DFT (r2SCAN) run on PbHg2ZnF8 (lead mercury zinc fluoride) (P2/m) finished: m_e* (DOS) = 1.8 m_0, N_C (300 K) = 6.1e+19 cm^-3, energy difference between the first and second conduction bands = 1.21 eV, hole effective mass m_p* = 4.2 m_0, effective hole mass for density of states calculations = 7.5 m_0, effective valence band density of states (300 K) = 5.2e+20 cm^-3
DFT (r2SCAN) run on intermetallic Pt2Sn (Pnma) finished: reflectance at 450 nm = 50 %, reflectance at 550 nm = 50 %, reflectance at 633 nm = 54 %, reflectance at 650 nm = 56 %
r²SCAN+U run on Mn3O4F2 (C2/m) finished: 46 component of the elastic stiffness tensor in Voigt notation = -4.3 GPa
DFT (r2SCAN) run on intermetallic MnRh2Zn6 (C2/m) finished: number of electrons in occupied 3d states per Mn atom = 5.6, occupied Mn 3d band center relative to the Fermi level = -3.07 eV, number of electrons in occupied 4d states per Rh atom = 8.8, occupied Rh 4d band center relative to the Fermi level = -2.44 eV, number of electrons in occupied 3d states per Zn atom = 10, occupied Zn 3d band center relative to the Fermi level = -7.65 eV
DFT (r2SCAN) run on intermetallic La3Zn4In7 (C2/m) finished: small-sphere absorption in water over the 400–700 nm range = 13 μm²/μm³, small-sphere absorption in water over the 700–1350 nm range = 4.1 μm²/μm³
DFT (r2SCAN) run on Nb2V4C3P3 (C2/c) finished: number of electrons in occupied 4d states per Nb atom = 4.2, number of electrons in occupied 3d states per V atom = 3.9, occupied V 3d band center relative to the Fermi level = -3.06 eV, number of electrons in occupied 2p states per C atom = 3.3, occupied C 2p band center relative to the Fermi level = -4.66 eV, number of electrons in occupied 3p states per P atom = 3.6
DFT (r2SCAN) run on IrGaB (iridium gallium boride) (Cmcm) finished: unscreened intraband plasma energy = 4.20 eV, lowest of the three principal unscreened plasma energies = 3.05 eV, lowest volume plasmon energy E_p = 22.20 eV, solar absorptance α_s (opaque) = 50 %, visible light transmittance of a 10 nm film = 26 %, hyperbolic spectral bandwidth Δ(ħω) = 0.04 eV
DFT (r2SCAN) run on cubic Laves phase LaRu2 finished: magnitude of C_Q(Ru) = 53.4 MHz, Ru NQR frequency ν_NQR (highest line) = 15.8 MHz
DFT (r2SCAN) run on Ir2CuInB (iridium copper indium boride) (P4/mmm) finished: small-sphere absorption in water over the 400–700 nm range = 14 μm²/μm³, small-sphere absorption in water over the 700–1350 nm range = 6.1 μm²/μm³
DFT (r2SCAN) run on TaCrP (tantalum chromium phosphide) (P4/nmm) finished: minimum Cr–P interatomic distance = 2.40 Å, minimum Ta–P interatomic distance = 2.58 Å
r²SCAN+rVV10 run on FeIn2Se4 (iron indium selenide) (I-42m) finished: calculated energy gap = 0.36 eV
DFT (r2SCAN) run on La4CoSnSb (lanthanum cobalt tin antimonide) (Cmcm) finished: avg. Bader vol. (La) = 25.6 Å³, avg. Bader vol. (Co) = 20.0 Å³, avg. Bader vol. (Sn) = 49.6 Å³, avg. Bader vol. (Sb) = 48.5 Å³